Simulation summary

r2SCAN run on TiPdGe (space group P-62m) finished: second-order elastic constant C11 = 249 GPa, second-order elastic constant C12 = 116 GPa, second-order elastic constant C13 = 133 GPa, second-order elastic constant C33 = 207 GPa, second-order elastic constant C44 = 83.2 GPa
r2SCAN run on indium oxyfluoride (space group No. 92) finished: second-order elastic constant C11 = 137 GPa, second-order elastic constant C12 = 115 GPa, second-order elastic constant C13 = 116 GPa, second-order elastic constant C33 = 281 GPa, second-order elastic constant C44 = 48.2 GPa, second-order elastic constant C66 = 93.1 GPa
r2SCAN run on Ge2 Ho2 Rh1 (space group No. 12) finished: second-order elastic constant C11 = 182 GPa, second-order elastic constant C12 = 74.4 GPa, second-order elastic constant C13 = 62.8 GPa, second-order elastic constant C22 = 186 GPa, second-order elastic constant C23 = 73.6 GPa, second-order elastic constant C33 = 169 GPa
r2SCAN+U run on Ba3MgW2O9 (space group C2) finished: second-order elastic constant C11 = 249 GPa, second-order elastic constant C12 = 84.9 GPa, second-order elastic constant C13 = 85.9 GPa, second-order elastic constant C22 = 258 GPa, second-order elastic constant C23 = 84.5 GPa, second-order elastic constant C33 = 251 GPa